Computed values

## AgCuZnGeTe4 (I-4)
HSE results
remark: doubtful: it includes the strain energy of another functional's geometry
ΔHf: -0.27 eV per atom

## LaY3O (P4/mmm)
GGA-PBEsol results
ΔHf: -1.17 eV per atom

## Li3GaP2O8 (C2/m)
GGA-PBEsol results
ΔHf: -2.32 eV per atom

## ordered Si0.75Ge0.25O2 (P2)
RPA@r²SCAN results
ΔHf: -2.61 eV per atom

## TiSn3Te4S4 (P2/m)
r²SCAN+rVV10 results
ΔHf: -0.52 eV per atom

## Ag2PbSiTe4 (I-42m)
HSE results
ΔHf: -0.20 eV per atom

## B2Al4Sb5As (P3m1)
r²SCAN results
ΔHf: 0.03 eV per atom

## GaInSb2Te6 (Imm2)
GGA-PBEsol results
ΔHf: -0.10 eV per atom

## Pb3CdSTe3 (R3m)
HSE results
ΔHf: -0.46 eV per atom

## PtAl4Si (R-3m)
r²SCAN results
ΔHf: -0.49 eV per atom

## CdIn2GeAs4 (I-42m)
SG4 results
ΔHf: -0.07 eV per atom

## W3Nb (Pmm2)
LDA results
remark: doubtful: it includes the strain energy of another functional's geometry
ΔHf: 0.15 eV per atom

## Hf2Pt2GeSn (R3m)
GGA-PBEsol results
ΔHf: -0.98 eV per atom

## YHBr2 (P6_3/mmc)
rVV10 results
ΔHf: -1.76 eV per atom

## CaAl2O4 (P6322)
r²SCAN results
ΔHf: -3.19 eV per atom
experimental value: CaAl2O4 (amorphous): formation enthalpy -545 kcal/mol (298 K, glass)

## SrLuAuS3 (Cmcm)
r²SCAN results
ΔHf: -1.76 eV per atom

## ZnCdInPN4 (Pc)
GGA-PBEsol results
ΔHf: -0.26 eV per atom

## GaIn2SbTe6 (Pm)
LDA results
ΔHf: -0.21 eV per atom

## Cs3FCl2 (P-3m1)
BLYP results
ΔHf: -2.26 eV per atom

## zinc fluorotitanate (ZnTiF6) (C2/m)
PET-MAD-S 1.6 (machine-learned potential) results
ΔHf: -3.30 eV per atom

## ordered Ba0.2Sr0.8 (R-3m)
LDA results
ΔHf: 0.00 eV per atom

## InGa2Al2Sb5 (R3m)
GGA-PBEsol results
ΔHf: -0.09 eV per atom

## MgY2S3 (P-3m1)
r²SCAN results
ΔHf: -2.07 eV per atom

## In5Ga2Sb7 (I-4m2)
LDA results
remark: doubtful: it includes the strain energy of another functional's geometry
ΔHf: -0.08 eV per atom

## GaB4P4Sb (Imm2)
r²SCAN+SOC results
ΔHf: -0.15 eV per atom

## MgPtPdAl (F-43m)
LDA results
ΔHf: -0.90 eV per atom

## Y3InS (Pm-3m)
MS-PBEl results
ΔHf: -0.96 eV per atom

## ordered Sn0.125Ge0.125Si0.75 (P3m1)
r²SCAN+SOC results
remark: doubtful: it includes the strain energy of another functional's geometry
ΔHf: 0.11 eV per atom

## Hf2PdIn (P4/mmm)
HSE results
ΔHf: -0.43 eV per atom

## YPt2Ge2 (I4/mmm)
r²SCAN+rVV10 results
ΔHf: -0.89 eV per atom

## YInSi2O7 (C2)
GGA-PBEsol results
ΔHf: -2.84 eV per atom

## TiPtAl5 (P4/mmm)
GGA-PBEsol results
ΔHf: -0.53 eV per atom